{"compound": "FeOF", "space_group": "Pmn2_1, No. 31", "method": "DFT (r2SCAN)", "average altermagnetic spin splitting [eV]": 0.096, "energy by which the lowest altermagnetic ordering is favored over its best non-AM competitor [meV per magnetic atom]": 25.6}
{"compound": "Mn2OCl2", "space_group": "Fdd2, No. 43", "method": "DFT (r2SCAN)", "average altermagnetic spin splitting [eV]": 0.080, "energy by which the lowest altermagnetic ordering is favored over its best non-AM competitor [meV per magnetic atom]": 6.5}
{"compound": "LiCuFe2S4", "space_group": "Fmm2", "method": "DFT (r2SCAN)", "average altermagnetic spin splitting [eV]": 0.087, "energy by which the lowest altermagnetic ordering is favored over its best non-AM competitor [meV per magnetic atom]": 6.1}
{"compound": "MnFe2SiN4", "space_group": "C2", "method": "DFT (r2SCAN)", "average altermagnetic spin splitting [eV]": 0.052, "energy by which the lowest altermagnetic ordering is favored over its best non-AM competitor [meV per magnetic atom]": 15.9}
{"compound": "KOsO2F2", "space_group": "C2221", "method": "r2SCAN+rVV10", "average altermagnetic spin splitting [eV]": 0.221, "energy by which the lowest altermagnetic ordering is favored over its best non-AM competitor [meV per magnetic atom]": 0.2}
{"compound": "calcite-type FeBO3", "space_group": "R-3c", "method": "r2SCAN+rVV10", "average altermagnetic spin splitting [eV]": 0.067, "energy by which the lowest altermagnetic ordering is favored over its best non-AM competitor [meV per magnetic atom]": 55.0}